Computed values

r2SCAN predicts that cubic Hf3N4 [I-43d] (remark: doubtful: it includes the strain energy of another functional's geometry) has a formation energy of -1.64 eV atom⁻¹.

PBE predicts that rhombohedral RuNiSi4 [R-3m] has a formation energy of -0.31 eV atom⁻¹.

PBE gives monoclinic LuInO3 [C2/m] a formation energy of -2.56 eV atom⁻¹.

PBE+D3(BJ) predicts that trigonal ordered PtS0.5Se0.75Te0.75 [P3m1] (remark: doubtful: it relaxed to a cell whose proportions differ from the given one's by over 8%) has a formation energy of -0.36 eV atom⁻¹.

r2SCAN predicts that tetragonal LiAgIn2Te4 [I-4] (remark: doubtful: it includes the strain energy of another functional's geometry) has a formation energy of -0.58 eV atom⁻¹.

PBEsol gives monoclinic HfMoAs2O2 [C2/m] a formation energy of -1.42 eV atom⁻¹.

SevenNet-l3i5 (machine-learned potential) predicts that BaPbSn2S6 [P4/mmm] has a formation energy of -0.56 eV atom⁻¹.

PBEsol gives rhombohedral Ga4Al3P7 [R3m] a formation energy of -0.48 eV atom⁻¹.